Relaxed structures from a DFT study of Y on Al's site in GaAlSb2 (P-4m2)

They can include metastable forms and reference structures, such as a clean host or a free molecule. Learned potentials proposed many of the starting structures, and made any amorphous part.

A periodic cell (Al11Ga12Sb24Y), relaxed in r2SCAN+rVV10 with forces of up to 0.31 eV/Å left:
48
Lattice="-4.3383 -8.6766 -6.1288 4.3383 -8.6766 6.1288 -8.6766 4.3383 6.1288" pbc="T T T"
Al -6.43 -6.512 -3.179
Al -2.144 -10.891 -3.02
Sb -2.329 -8.669 -1.607
Sb -6.57 -8.647 -1.565
Sb -6.548 -4.37 -1.583
Sb -2.282 -4.313 -1.628
Sb -2.181 -13.048 -1.495
Ga -4.391 -4.355 -0.053
Ga -4.426 -8.713 0.002
Ga -8.69 -4.334 -0.046
Ga -0.129 -4.119 0.039
Ga -0.006 -17.201 0.08
Ga -0.019 -13.17 0.081
Ga -0.152 -8.885 0.051
Sb -8.759 -2.173 1.445
Sb -4.227 -2.162 1.411
Sb -4.386 -10.872 1.508
Sb -8.721 -6.506 1.482
Sb -4.385 -6.515 1.487
Sb -0.024 -6.484 1.495
Sb -0.01 -10.955 1.583
Sb 0.024 -2.061 1.583
Sb 0.272 -15.187 1.744
Al -6.417 -2.177 2.806
Al -6.56 -6.542 3.028
Al -2.219 -6.504 3.021
Al -6.532 -10.86 3.07
Al -2.222 -10.857 3.058
Al 2.179 -10.769 3.09
Al -2.166 -2.164 3.087
Y -8.988 -2.176 4.442
Sb -6.566 -4.337 4.546
Sb -6.555 -0.021 4.542
Sb -6.557 -13.031 4.6
Sb -6.554 -8.686 4.601
Sb -2.184 -8.667 4.552
Sb 2.185 -8.609 4.61
Sb -2.213 -4.354 4.577
Ga -4.346 -8.682 6.082
Ga -0.017 -8.63 6.073
Ga -0.044 -4.361 6.115
Ga -4.389 -4.332 6.107
Ga -4.381 -0.011 6.107
Sb -4.377 -6.512 7.608
Sb -0.01 -6.513 7.645
Sb -4.356 -2.172 7.627
Al -2.207 -6.492 9.153
Al -6.515 -2.145 9.165

A periodic cell (Al11Ga12Sb24Y, charge +2), relaxed in r2SCAN+rVV10 with forces of up to 0.10 eV/Å left:
48
Lattice="-4.3383 -8.6766 -6.1288 4.3383 -8.6766 6.1288 -8.6766 4.3383 6.1288" pbc="T T T"
Al -6.469 -6.494 -3.103
Y -1.857 -6.488 -2.313
Sb -6.537 -8.677 -1.565
Sb -2.136 -13.152 -1.461
Sb -6.549 -4.34 -1.53
Sb -2.27 -9.209 -1.375
Sb -2.247 -3.775 -1.339
Ga -4.45 -8.742 0.036
Ga -8.703 -4.333 -0.014
Ga -4.441 -4.286 0.039
Ga -12.963 -4.262 0.066
Sb -0.046 -6.511 1.42
Sb -8.642 -6.541 1.461
Sb -4.324 -6.518 1.498
Sb -8.7 -2.157 1.472
Sb -4.377 -10.917 1.568
Sb -0.013 -10.876 1.551
Sb -4.351 -2.108 1.566
Sb 0.023 -2.14 1.551
Sb 0.179 -15.193 1.739
Al -10.789 -6.742 2.959
Al -6.512 -6.531 3.034
Al -2.158 -6.515 3.027
Al -6.553 -2.161 3.019
Al -2.153 -2.173 3.049
Al -6.553 -10.859 3.069
Al -2.189 -10.837 3.07
Sb -6.529 -13.021 4.61
Sb -6.517 -8.686 4.596
Sb -2.166 -8.659 4.588
Sb -6.535 -4.347 4.552
Sb -2.166 -4.346 4.559
Sb -6.539 0.017 4.563
Sb 2.198 -8.558 4.664
Ga -4.34 -8.677 6.087
Ga -0.011 -8.66 6.11
Ga -8.697 -4.424 6.085
Ga -0.019 -4.359 6.1
Ga -4.346 -4.331 6.055
Ga -4.358 -0.018 6.069
Ga -8.673 0.086 6.106
Ga -8.618 -8.762 6.198
Sb -4.306 -6.481 7.582
Sb -4.336 -2.181 7.596
Sb 0.009 -6.505 7.663
Al -6.468 -6.284 9.068
Al -6.516 -2.174 9.081
Al -2.177 -6.486 9.167

A periodic cell (Al11Ga12Sb24Y, charge -2), relaxed in r2SCAN+rVV10 with forces of up to 0.13 eV/Å left:
48
Lattice="-4.3383 -8.6766 -6.1288 4.3383 -8.6766 6.1288 -8.6766 4.3383 6.1288" pbc="T T T"
Y -2.676 -6.731 -3.551
Al -2.241 -10.861 -3.02
Al -6.546 -6.554 -3.03
Sb -2.224 -4.388 -1.623
Sb -6.511 -8.695 -1.456
Sb -6.448 -4.354 -1.526
Sb -1.962 -12.943 -1.435
Sb -2.188 -8.711 -1.414
Ga -4.226 -13.033 -0.053
Ga -0.077 -4.339 -0.057
Ga -8.714 -8.66 0.037
Ga 0.016 -8.666 0.028
Ga -8.615 -4.321 -0.03
Ga -4.272 -4.335 0.031
Ga -0.071 -0.031 0.012
Ga -4.342 -8.747 0.105
Sb -0.769 -15.022 0.908
Sb -0.041 -10.872 1.441
Sb -8.603 -2.122 1.43
Sb -8.72 -6.465 1.535
Sb 0.024 -6.471 1.508
Sb -4.321 -2.151 1.532
Sb -0.044 -2.18 1.509
Sb -4.367 -10.924 1.587
Sb -4.346 -6.514 1.553
Al -2.139 -6.473 3.045
Al -6.507 -2.147 3.038
Al -2.137 -10.866 3.058
Al -6.545 -10.845 3.1
Al 2.046 -10.835 3.061
Al -6.533 -6.488 3.067
Al 2.137 -6.381 3.13
Al -2.175 -2.171 3.104
Sb -2.028 -8.655 4.532
Sb 2.159 -8.665 4.538
Sb -6.533 -13.012 4.64
Sb -6.467 -8.651 4.573
Sb -6.517 -4.309 4.588
Sb -2.145 -4.343 4.638
Sb -6.536 0.016 4.591
Ga -4.207 -8.665 5.98
Ga -4.348 -4.34 6.141
Ga 0.065 -8.639 6.158
Ga -7.367 -8.771 7.103
Sb -4.428 -6.531 7.626
Sb -0.081 -6.488 7.704
Sb -4.381 -2.167 7.672
Al -2.276 -6.487 9.188

A periodic cell (Al11Ga12Sb24Y, charge -4, atomic moments summing to 0.8 μB), relaxed in r2SCAN+rVV10 with forces of up to 0.14 eV/Å left:
48
Lattice="-4.3383 -8.6766 -6.1288 4.3383 -8.6766 6.1288 -8.6766 4.3383 6.1288" pbc="T T T"
Y -3.034 -6.678 -3.604
Al -2.261 -10.816 -3.056
Al -6.28 -6.569 -3.005
Sb -2.227 -4.423 -1.672
Sb -2.046 -12.928 -1.51
Sb -2.182 -8.656 -1.513
Sb -6.434 -4.36 -1.52
Sb -6.515 -8.72 -1.437
Ga -4.233 -13.077 -0.002
Ga -0.007 -8.652 -0.01
Ga -8.585 -4.265 0.019
Ga -4.243 -4.299 0.005
Ga -0.134 -4.323 -0.04
Ga -4.293 -8.766 0.07
Ga -8.709 -8.677 0.065
Ga -12.951 -4.306 0.082
Sb -0.92 -14.931 0.656
Sb -0.039 -10.845 1.422
Sb -8.719 -6.463 1.539
Sb -4.326 -6.503 1.507
Sb 0.009 -6.483 1.501
Sb -0.076 -2.167 1.512
Sb -4.353 -10.936 1.591
Sb -8.784 -2.137 1.573
Sb -4.355 -2.147 1.569
Al 2.06 -10.852 3.046
Al -6.497 -6.467 3.036
Al -6.567 -2.12 3.044
Al -2.121 -10.887 3.066
Al -6.522 -10.847 3.114
Al -2.152 -6.509 3.061
Al 2.104 -6.443 3.149
Al -2.195 -2.181 3.128
Sb -6.402 -8.624 4.549
Sb -6.474 -13.025 4.626
Sb -2.015 -8.687 4.574
Sb 2.24 -8.713 4.569
Sb -2.137 -4.365 4.647
Sb -6.502 -4.3 4.583
Sb -6.551 0.022 4.638
Ga -4.197 -8.717 6.069
Ga 0.127 -8.652 6.173
Ga -4.335 -4.336 6.159
Ga -7.474 -8.776 6.995
Sb -4.389 -6.53 7.65
Sb -4.389 -2.17 7.718
Sb 0.045 -6.531 7.773
Al -2.204 -6.5 9.19

A periodic cell (Al11Ga12Sb24Y, charge -3, atomic moments summing to 0.4 μB), relaxed in r2SCAN+rVV10 with forces of up to 0.17 eV/Å left:
48
Lattice="-4.3383 -8.6766 -6.1288 4.3383 -8.6766 6.1288 -8.6766 4.3383 6.1288" pbc="T T T"
Ga -4.282 -8.648 -6.031
Y -2.874 -6.686 -3.544
Al -2.253 -10.832 -3.036
Al -6.461 -6.576 -3.04
Sb -2.224 -4.393 -1.64
Sb -2.007 -12.94 -1.485
Sb -2.171 -8.69 -1.462
Sb -6.43 -4.373 -1.527
Sb -6.482 -8.712 -1.446
Ga -4.23 -13.047 -0.032
Ga -8.705 -8.656 0.031
Ga -8.604 -4.31 -0.034
Ga -4.259 -4.322 0.027
Ga -0.102 -4.328 -0.043
Ga -4.283 -8.743 0.114
Sb -0.851 -14.945 0.789
Sb -0.05 -10.852 1.43
Sb -8.727 -6.461 1.531
Sb 0.024 -6.477 1.505
Sb -8.718 -2.164 1.484
Sb -0.056 -2.167 1.511
Sb -4.345 -2.145 1.541
Sb -4.359 -10.93 1.594
Sb -4.339 -6.495 1.555
Al -6.556 -2.145 3.028
Al -2.128 -10.883 3.068
Al -6.539 -10.843 3.095
Al 2.043 -10.827 3.061
Al -6.529 -6.489 3.057
Al -2.135 -6.498 3.056
Al 2.134 -6.423 3.134
Al -2.185 -2.182 3.109
Sb -6.501 -13.019 4.609
Sb -2.017 -8.679 4.555
Sb 2.254 -8.685 4.579
Sb -6.462 -8.648 4.573
Sb -2.142 -4.36 4.643
Sb -6.513 -4.31 4.579
Sb -6.546 0.01 4.6
Ga -4.21 -8.709 6.018
Ga -8.663 -4.313 6.141
Ga -4.346 -4.343 6.142
Ga 0.119 -8.64 6.151
Ga -7.407 -8.757 7.101
Sb -4.429 -6.536 7.627
Sb -0.047 -6.505 7.728
Sb -4.38 -2.164 7.669
Al -2.267 -6.496 9.182

A periodic cell (Al11Ga12Sb24Y, charge -1, atomic moments summing to 0.5 μB), relaxed in r2SCAN+rVV10:
48
Lattice="-4.3383 -8.6766 -6.1288 4.3383 -8.6766 6.1288 -8.6766 4.3383 6.1288" pbc="T T T"
Al -6.421 -6.521 -3.189
Al -2.155 -10.838 -3.029
Sb -2.315 -4.357 -1.716
Sb -6.537 -8.65 -1.558
Sb -2.3 -8.596 -1.646
Sb -6.551 -4.388 -1.584
Sb -2.163 -13.01 -1.523
Ga -4.359 -4.365 -0.081
Ga -4.364 -8.72 -0.012
Ga -8.693 -4.325 -0.046
Ga -0.142 -4.158 0.014
Ga -0.019 -17.207 0.091
Ga -0.019 -13.179 0.078
Ga -0.19 -8.856 0.076
Sb -4.229 -2.183 1.409
Sb -4.387 -10.875 1.514
Sb -8.719 -6.503 1.482
Sb -4.385 -6.52 1.478
Sb -8.818 -2.225 1.52
Sb 0.024 -2.086 1.55
Sb -0.004 -10.956 1.561
Sb -0.063 -6.534 1.575
Sb 0.288 -15.19 1.745
Al -6.424 -2.142 2.792
Al -6.554 -6.526 3.032
Al -2.21 -10.869 3.058
Al -6.543 -10.847 3.074
Al 2.167 -10.779 3.1
Al -2.248 -6.53 3.056
Al 2.146 -6.479 3.052
Al -2.155 -2.165 3.075
Sb -6.584 -4.314 4.542
Y -8.915 -2.115 4.515
Sb -6.496 0.004 4.475
Sb -6.569 -13.022 4.606
Sb -6.545 -8.672 4.613
Sb -2.213 -8.689 4.583
Sb 2.187 -8.614 4.61
Sb -2.217 -4.352 4.583
Ga -4.353 -8.742 6.148
Ga -0.016 -8.644 6.076
Ga -0.021 -4.356 6.099
Ga -4.409 -4.333 6.101
Ga -4.371 -0.003 6.092
Sb -4.394 -6.514 7.61
Sb -0.008 -6.507 7.635
Sb -4.372 -2.166 7.625
Al -2.208 -6.468 9.133

A periodic cell (Al11Ga12Sb24Y, charge -2), relaxed in r2SCAN+rVV10 with forces of up to 0.26 eV/Å left:
48
Lattice="-4.3383 -8.6766 -6.1288 4.3383 -8.6766 6.1288 -8.6766 4.3383 6.1288" pbc="T T T"
Al -6.427 -6.521 -3.159
Al -2.157 -10.815 -3.026
Sb -2.389 -4.421 -1.866
Sb -2.271 -8.556 -1.659
Sb -6.559 -4.377 -1.571
Sb -2.153 -13.005 -1.529
Sb -6.516 -8.659 -1.538
Ga -4.326 -4.384 -0.115
Ga -4.321 -8.714 -0.006
Ga -8.703 -4.327 -0.048
Ga -0.128 -4.159 0.006
Ga -0.025 -17.196 0.121
Ga 0.003 -13.173 0.076
Ga -0.216 -8.859 0.098
Sb -4.231 -2.21 1.384
Sb -4.386 -10.878 1.508
Sb -8.725 -6.506 1.48
Sb -4.402 -6.514 1.491
Sb 0.003 -10.959 1.556
Sb -0.114 -6.642 1.634
Sb -8.856 -2.271 1.575
Sb 0.012 -2.081 1.554
Sb 0.291 -15.163 1.77
Al -6.422 -2.131 2.78
Al -6.567 -6.515 3.041
Al 2.123 -6.488 3.046
Al -2.206 -10.875 3.05
Al -6.551 -10.833 3.062
Al 2.174 -10.772 3.108
Al -2.285 -6.557 3.085
Al -2.168 -2.157 3.071
Sb -6.418 0.019 4.375
Sb -6.582 -13.006 4.603
Sb -6.524 -8.667 4.612
Sb -2.238 -8.715 4.601
Sb 2.194 -8.606 4.627
Sb -2.218 -4.352 4.572
Sb -6.602 -4.304 4.551
Y -8.831 -2.044 4.608
Ga -0.024 -8.656 6.072
Ga -0.014 -4.354 6.085
Ga -4.415 -4.326 6.09
Ga -4.371 0.007 6.069
Ga -4.35 -8.775 6.204
Sb -4.389 -6.494 7.608
Sb 0.011 -6.503 7.618
Sb -4.386 -2.155 7.616
Al -2.192 -6.435 9.109

A periodic cell (Al23Ga24Sb48Y, charge -1, atomic moments summing to 0.4 μB), relaxed in r2SCAN+rVV10:
96
Lattice="8.6766 0 -12.2576 4.3383 13.0149 -6.1288 8.6766 4.3383 12.2576" pbc="T T T"
Al 10.91 10.842 -15.321
Sb 15.087 13.061 -13.873
Sb 10.861 8.67 -13.792
Sb 10.861 13.031 -13.803
Ga 8.689 8.665 -12.257
Ga 13.031 8.664 -12.271
Ga 8.705 13.013 -12.27
Ga 13.019 12.985 -12.254
Ga 8.696 0.134 -12.149
Ga 8.716 4.207 -12.137
Sb 8.7 6.506 -10.752
Sb 13.018 6.504 -10.749
Sb 13.02 10.829 -10.732
Sb 8.688 10.851 -10.739
Sb 17.36 15.167 -10.677
Sb 9.016 2.172 -10.48
Al 6.652 2.16 -9.287
Al 6.546 6.499 -9.202
Al 10.847 6.541 -9.195
Al 10.855 10.845 -9.2
Al 15.188 10.817 -9.195
Al 6.534 10.861 -9.179
Sb 10.7 4.309 -7.815
Sb 6.513 4.314 -7.681
Sb 6.519 8.673 -7.665
Sb 15.201 8.66 -7.65
Sb 10.869 13.018 -7.679
Sb 15.222 12.998 -7.679
Sb 10.854 8.696 -7.645
Sb 6.505 13.021 -7.628
Ga 13.05 12.979 -6.175
Ga 4.373 4.332 -6.133
Ga 8.678 4.367 -6.147
Ga 12.881 4.521 -6.095
Ga 4.368 8.683 -6.115
Ga 8.681 8.693 -6.133
Ga 13.027 8.717 -6.136
Ga 8.711 13.038 -6.147
Ga 17.38 13.014 -6.136
Sb 13.197 15.179 -4.694
Sb 4.364 2.17 -4.606
Sb 8.689 2.178 -4.634
Sb 4.362 6.506 -4.601
Sb 8.692 6.528 -4.611
Sb 4.376 10.867 -4.618
Sb 8.685 10.869 -4.614
Sb 13.05 10.867 -4.583
Sb 17.384 10.853 -4.602
Sb 17.417 15.191 -4.612
Sb 13.061 6.598 -4.546
Al 2.207 2.159 -3.055
Al 6.537 2.174 -3.079
Al 10.83 2.163 -3.069
Al 2.203 6.481 -3.053
Al 6.534 6.511 -3.077
Al 10.855 6.522 -3.071
Al 6.519 10.845 -3.056
Al 10.855 10.854 -3.091
Al 15.271 15.181 -3.054
Al 15.242 6.505 -3.029
Al 15.223 10.825 -3.044
Sb 10.841 13.048 -1.558
Sb 2.172 4.328 -1.504
Sb 6.529 4.349 -1.55
Sb 10.88 4.349 -1.543
Sb 15.234 4.338 -1.501
Sb 6.52 8.672 -1.536
Sb 10.875 8.698 -1.535
Sb 15.255 8.672 -1.485
Sb 15.19 13.015 -1.526
Ga 4.376 4.321 -0.018
Ga 8.704 4.355 -0.045
Ga 13.046 4.35 -0.012
Ga 8.698 8.63 -0.032
Ga 13.05 8.666 -0.016
Ga 13.014 13.03 -0.008
Ga 8.553 12.827 0.082
Sb 4.31 2.178 1.512
Sb 8.708 6.496 1.524
Sb 13.066 6.513 1.531
Sb 13.042 10.851 1.508
Sb 13.036 15.187 1.53
Sb 8.724 10.738 1.59
Al 6.675 2.178 2.819
Al 6.518 6.503 3.027
Al 10.886 6.501 3.053
Al 10.911 10.836 3.092
Al 10.874 15.193 3.077
Y 4.114 2.196 4.495
Sb 6.538 4.321 4.548
Sb 10.859 4.341 4.606
Sb 10.87 8.662 4.618
Sb 10.877 13.019 4.607
Ga 8.684 4.326 6.123
Ga 8.694 8.679 6.128
Sb 8.707 6.507 7.648

A periodic cell (Al23Ga24Sb48Y), relaxed in r2SCAN+rVV10:
96
Lattice="8.6766 0 -12.2576 4.3383 13.0149 -6.1288 8.6766 4.3383 12.2576" pbc="T T T"
Al 10.907 10.855 -15.305
Sb 10.857 8.681 -13.772
Sb 10.856 13.047 -13.798
Sb 15.094 13 -13.823
Ga 13.028 8.667 -12.254
Ga 8.697 0.144 -12.151
Ga 8.693 8.673 -12.232
Ga 12.995 12.996 -12.235
Ga 8.711 4.218 -12.131
Sb 17.371 15.198 -10.751
Sb 8.704 6.495 -10.735
Sb 13.022 6.499 -10.735
Sb 13.026 10.829 -10.725
Sb 8.693 10.857 -10.73
Sb 9.015 2.171 -10.495
Al 6.657 2.177 -9.279
Al 6.544 6.518 -9.185
Al 10.859 6.553 -9.178
Al 15.185 10.828 -9.177
Al 6.538 10.871 -9.167
Al 10.865 10.855 -9.192
Sb 6.521 4.325 -7.674
Sb 10.763 4.361 -7.708
Sb 10.883 13.02 -7.663
Sb 15.232 13.016 -7.67
Sb 6.526 8.689 -7.645
Sb 10.865 8.711 -7.638
Sb 15.207 8.66 -7.638
Sb 6.506 13.03 -7.619
Ga 13.058 13.001 -6.161
Ga 4.365 0.011 -6.125
Ga 4.383 4.341 -6.116
Ga 8.666 4.379 -6.12
Ga 12.928 4.566 -6.069
Ga 4.364 8.706 -6.111
Ga 8.694 8.696 -6.123
Ga 13.034 8.73 -6.129
Ga 8.715 13.024 -6.149
Ga 17.384 13.021 -6.119
Sb 13.197 15.194 -4.679
Sb 4.367 2.174 -4.594
Sb 8.692 2.182 -4.627
Sb 4.356 6.519 -4.605
Sb 8.691 6.535 -4.598
Sb 4.374 10.885 -4.614
Sb 8.69 10.866 -4.608
Sb 13.059 10.875 -4.583
Sb 17.386 10.851 -4.597
Sb 17.426 15.195 -4.605
Sb 13.073 6.633 -4.512
Al 6.542 2.174 -3.068
Al 10.849 2.178 -3.081
Al 6.528 6.517 -3.067
Al 10.851 6.536 -3.053
Al 6.526 10.822 -3.055
Al 10.857 10.856 -3.081
Al 2.206 2.171 -3.043
Al 2.198 6.498 -3.042
Al 15.259 6.524 -3.003
Al 15.229 10.84 -3.038
Al 15.284 15.193 -3.041
Sb 2.166 4.336 -1.495
Sb 6.543 4.349 -1.543
Sb 15.233 4.343 -1.494
Sb 10.897 4.352 -1.541
Sb 6.525 8.664 -1.511
Sb 10.875 8.702 -1.512
Sb 15.253 8.69 -1.473
Sb 10.847 13.043 -1.537
Sb 15.205 13.023 -1.513
Ga 4.378 4.341 -0.025
Ga 8.719 4.368 -0.04
Ga 13.053 4.359 0.006
Ga 8.698 8.636 -0.006
Ga 13.054 8.669 0
Ga 13.031 13.036 0.009
Ga 8.588 12.81 0.071
Sb 4.325 2.177 1.472
Sb 8.716 6.489 1.541
Sb 13.073 6.515 1.542
Sb 13.05 10.851 1.514
Sb 13.042 15.192 1.539
Sb 8.729 10.734 1.615
Al 6.659 2.174 2.843
Al 6.516 6.506 3.046
Al 10.897 6.513 3.071
Al 10.924 10.842 3.107
Al 10.874 15.206 3.072
Y 4.026 2.171 4.41
Sb 6.508 4.321 4.589
Sb 10.86 4.347 4.618
Sb 10.883 8.67 4.632
Sb 10.872 13.03 4.61
Ga 8.686 4.334 6.141
Ga 8.703 8.682 6.14
Sb 8.708 6.509 7.659

A periodic cell (Al11Ga12Sb24Y), relaxed in r2SCAN+rVV10 with forces of up to 0.16 eV/Å left:
48
Lattice="-4.3383 -8.6766 -6.1288 4.3383 -8.6766 6.1288 -8.6766 4.3383 6.1288" pbc="T T T"
Al -6.568 -6.525 -3.102
Al -2.158 -10.83 -3.043
Y -2.189 -6.459 -3.017
Sb -2.233 -13.007 -1.561
Sb -6.497 -4.359 -1.571
Sb -6.535 -8.659 -1.512
Sb -2.193 -8.858 -1.318
Sb -2.176 -4.095 -1.304
Ga -0.076 -12.987 -0.055
Ga -8.664 -4.382 -0.073
Ga -4.419 -8.711 0.089
Ga 0.022 -8.705 0.085
Ga -4.41 -4.283 0.078
Ga 0.04 -4.255 0.093
Sb -8.516 -2.17 1.345
Sb -0.203 -15.198 1.357
Sb -8.686 -6.498 1.516
Sb -4.357 -6.496 1.541
Sb -0.001 -6.479 1.521
Sb -4.4 -10.881 1.575
Sb -0.017 -10.891 1.552
Sb -4.356 -2.125 1.585
Sb 0.008 -2.103 1.591
Al -2.167 -6.474 3.049
Al -6.567 -10.859 3.091
Al -2.199 -10.841 3.067
Al 2.142 -10.83 3.07
Al -6.529 -6.498 3.072
Al 2.149 -6.491 3.062
Al -2.175 -2.153 3.098
Al -6.525 -2.145 3.087
Sb -6.553 -13.033 4.603
Sb -6.548 -8.671 4.595
Sb 2.108 -8.659 4.56
Sb -2.161 -8.647 4.556
Sb -6.544 -4.331 4.609
Sb -2.204 -4.329 4.609
Sb -6.547 0.028 4.611
Ga -0.029 -8.674 6.136
Ga 4.261 -8.724 6.07
Ga -4.329 -8.638 6.054
Ga -4.375 -4.337 6.136
Ga -0.039 -4.334 6.133
Ga -4.374 0.009 6.129
Sb -4.384 -6.516 7.636
Sb -0.066 -6.506 7.644
Sb -4.369 -2.164 7.645
Al -2.224 -6.502 9.18

A periodic cell (Al11Ga12Sb24Y), relaxed in r2SCAN+rVV10 with forces of up to 0.15 eV/Å left:
48
Lattice="-4.3383 -8.6766 -6.1288 4.3383 -8.6766 6.1288 -8.6766 4.3383 6.1288" pbc="T T T"
Al -2.234 -10.962 -2.966
Al -6.616 -6.52 -3.032
Sb -2.13 -4.794 -1.77
Sb -2.226 -13.155 -1.532
Sb -6.551 -8.667 -1.47
Sb -6.452 -4.347 -1.538
Sb -2.245 -8.951 -1.225
Ga -0.057 -12.926 -0.061
Ga -4.192 -4.42 -0.11
Ga -0.079 -4.345 -0.113
Ga -8.551 -4.166 0.017
Ga 0.015 -8.692 0.094
Ga -8.721 -8.558 0.071
Ga -4.46 -8.737 0.158
Sb -0.233 -15.067 1.454
Sb -4.362 -6.499 1.546
Sb -0.002 -6.46 1.504
Sb -4.233 -2.241 1.466
Sb -0.02 -2.151 1.516
Sb -8.406 -1.917 1.461
Sb -4.409 -10.922 1.616
Sb 0.016 -10.87 1.577
Sb -8.713 -6.353 1.604
Y -10.772 -3.289 2.313
Al -2.158 -6.472 3.039
Al 2.169 -11.117 3.117
Al -2.185 -10.847 3.069
Al 2.141 -6.638 3.058
Al -6.512 -6.443 3.108
Al -2.154 -2.159 3.107
Al -6.346 -2.145 3.071
Al -6.552 -10.833 3.162
Sb -2.124 -8.636 4.543
Sb 2.117 -8.843 4.551
Sb -6.502 -8.62 4.63
Sb -6.526 -4.286 4.642
Sb -2.188 -4.337 4.625
Sb -6.491 0.029 4.615
Sb -6.523 -12.969 4.73
Ga -0.008 -8.707 6.147
Ga 4.198 -8.62 6.145
Ga -4.263 -8.476 6.056
Ga -0.034 -4.372 6.165
Ga -4.353 -4.243 6.164
Sb -0.077 -6.538 7.676
Sb -4.361 -6.408 7.695
Sb -4.348 -2.086 7.697
Al -2.204 -6.458 9.257

A periodic cell (Al11Ga12Sb24Y), relaxed in r2SCAN+rVV10 with forces of up to 0.20 eV/Å left:
48
Lattice="-4.3383 -8.6766 -6.1288 4.3383 -8.6766 6.1288 -8.6766 4.3383 6.1288" pbc="T T T"
Al -6.526 -6.543 -3.117
Sb -2.213 -13.074 -1.581
Sb -6.479 -4.38 -1.586
Sb -6.508 -8.679 -1.532
Sb -2.161 -4.194 -1.357
Sb -2.192 -8.925 -1.349
Ga -0.05 -13.028 -0.069
Ga -8.635 -4.351 -0.069
Ga -8.681 -8.65 -0.003
Ga 0.026 -8.747 0.047
Ga -4.402 -8.746 0.07
Ga -4.389 -4.324 0.056
Sb -8.475 -2.137 1.344
Sb -0.154 -15.239 1.354
Sb 0.006 -10.925 1.529
Sb -8.651 -6.484 1.511
Sb -4.329 -6.53 1.519
Sb 0.021 -6.524 1.488
Sb -4.383 -10.908 1.571
Sb -4.315 -2.162 1.568
Sb 0.039 -2.146 1.559
Al -2.136 -6.484 3.025
Al -6.542 -10.853 3.096
Al -2.173 -10.856 3.054
Al -10.814 -6.563 3.062
Al -6.491 -6.497 3.065
Y -10.815 -2.246 3.08
Al -2.133 -2.174 3.077
Al -6.483 -2.133 3.074
Sb -2.133 -8.652 4.534
Sb 2.135 -8.73 4.544
Sb -6.517 -13.03 4.599
Sb -6.512 -8.667 4.595
Sb -6.517 -4.324 4.59
Sb -2.17 -4.345 4.597
Sb -6.517 0.033 4.606
Ga -0.002 -8.709 6.117
Ga -4.29 -8.616 6.052
Ga -0.013 -4.372 6.136
Ga -4.345 -4.31 6.116
Ga -8.631 0.037 6.191
Sb -4.348 -6.495 7.624
Sb -0.037 -6.545 7.638
Sb -4.341 -2.15 7.64
Al -6.512 -6.553 9.176
Al -2.194 -6.496 9.176
Al -6.511 -2.224 9.175
Ga -4.38 -4.416 12.184

A periodic cell (Al23Ga24Sb48Y), relaxed in r2SCAN+rVV10 with forces of up to 0.16 eV/Å left:
96
Lattice="8.6766 0 -12.2576 4.3383 13.0149 -6.1288 8.6766 4.3383 12.2576" pbc="T T T"
Al 10.865 10.834 -15.321
Sb 10.851 8.666 -13.78
Sb 10.855 13.006 -13.786
Sb 15.187 12.786 -13.619
Ga 8.681 8.665 -12.257
Ga 13.015 8.661 -12.252
Ga 8.686 13.01 -12.264
Ga 12.98 12.963 -12.197
Sb 8.467 2.161 -10.9
Sb 8.684 6.5 -10.73
Sb 13.01 6.497 -10.73
Sb 8.674 10.839 -10.745
Sb 13.003 10.798 -10.697
Sb 17.342 15.17 -10.749
Y 10.843 2.142 -9.202
Al 6.513 6.501 -9.195
Al 10.847 6.55 -9.18
Al 10.835 10.831 -9.197
Al 15.191 10.837 -9.183
Al 15.184 15.18 -9.195
Sb 6.516 4.332 -7.656
Sb 6.515 8.671 -7.656
Sb 6.514 13.004 -7.659
Sb 10.876 12.997 -7.691
Sb 15.195 13.012 -7.655
Sb 10.846 8.702 -7.641
Sb 15.187 8.67 -7.643
Sb 10.857 4.514 -7.509
Ga 8.718 12.979 -6.178
Ga 4.351 4.323 -6.128
Ga 8.652 4.373 -6.082
Ga 13.056 4.375 -6.073
Ga 4.347 8.669 -6.133
Ga 8.68 8.676 -6.128
Ga 13.019 8.674 -6.124
Ga 13.022 13.021 -6.14
Ga 17.364 13.01 -6.133
Sb 4.348 2.158 -4.606
Sb 8.681 2.163 -4.611
Sb 4.338 6.497 -4.614
Sb 8.666 6.536 -4.576
Sb 13.045 6.533 -4.561
Sb 4.351 10.835 -4.61
Sb 8.678 10.843 -4.606
Sb 17.351 10.844 -4.609
Sb 13.004 10.856 -4.623
Sb 13.077 15.181 -4.604
Sb 17.384 15.178 -4.61
Al 2.18 2.161 -3.066
Al 6.515 2.159 -3.074
Al 6.502 6.501 -3.069
Al 10.85 6.511 -3.055
Al 6.512 10.772 -3.057
Al 10.846 10.843 -3.067
Al 15.167 10.87 -3.093
Al 10.915 15.182 -3.07
Al 15.229 15.181 -3.06
Al 15.211 6.518 -3.039
Sb 6.545 4.339 -1.563
Sb 15.158 4.301 -1.568
Sb 15.163 8.715 -1.553
Sb 2.176 4.335 -1.533
Sb 10.853 4.335 -1.526
Sb 6.505 8.627 -1.508
Sb 10.845 8.68 -1.517
Sb 10.849 13.009 -1.525
Sb 15.191 13.014 -1.523
Ga 4.383 4.375 -0.059
Ga 17.326 8.714 -0.053
Ga 8.686 4.331 -0.001
Ga 13.02 4.333 -0.002
Ga 8.678 8.666 0.009
Ga 13.016 8.672 0.005
Ga 13.02 13.009 -0.005
Ga 8.718 12.959 0.054
Sb 4.549 2.173 1.372
Sb 8.658 6.495 1.525
Sb 12.961 6.5 1.525
Sb 13.023 10.841 1.523
Sb 13.014 15.175 1.519
Sb 8.711 10.804 1.573
Al 10.83 15.151 3.035
Al 6.498 6.505 3.069
Al 10.811 6.495 3.072
Al 15.125 6.5 3.053
Al 10.878 10.818 3.095
Al 15.185 15.176 3.057
Sb 6.511 4.336 4.607
Sb 10.849 4.33 4.611
Sb 10.854 8.653 4.624
Sb 10.854 13.005 4.605
Ga 8.678 4.332 6.131
Ga 8.679 8.669 6.137
Ga 12.98 17.302 6.068
Sb 8.686 6.5 7.657
Al 10.847 10.841 9.185
